Nb4WMo3 (space group I4/mmm), I4/mmm order with 50% unlike pairs by OFR2 -> density of states within about 0.4 eV of the Fermi level 0.720 states/eV per atom
ordered Hf2Fe2CuRhAl0.5In1.5 (space group #42), under biaxial strain of +1% in the (001) plane, other dimensions fixed by GGA-PBEsol -> density of states within about 0.4 eV of the Fermi level 0.673 states/eV per atom, spin polarisation near the Fermi level 3.61 %, energy relative to the unstrained cell 3.356 meV/atom, mean in-plane stress, positive in tension 2.879 GPa
InBi2Se4 (space group #55) by GGA-PBEsol -> density of states within about 0.4 eV of the Fermi level 0.309 states/eV per atom
In2MnSn2S6 (space group C2/m) by GGA-PBEsol -> density of states within about 0.4 eV of the Fermi level 0.264 states/eV per atom, spin polarisation near the Fermi level 1.04 %, largest spin moment on one atom 4.090 μB
Mo5Ge3 (space group I4/mcm), +1.5% uniaxial strain along [001] by r2SCAN+SOC -> density of states within about 0.4 eV of the Fermi level 0.656 states/eV per atom
W3MoGe2Si6 (space group Pm), +3% uniaxial strain along [010] by DFT-LDA -> density of states within about 0.4 eV of the Fermi level 0.167 states/eV per atom
NbMo15 (space group Pm-3m) by HISS+SOC -> density of states within about 0.4 eV of the Fermi level 0.402 states/eV per atom
Mn2Ru5RhGa4 (space group #8) by HSE (remark: not the ground state) -> density of states within about 0.4 eV of the Fermi level 0.353 states/eV per atom, spin polarisation near the Fermi level 32.70 %, largest spin moment on one atom 3.817 μB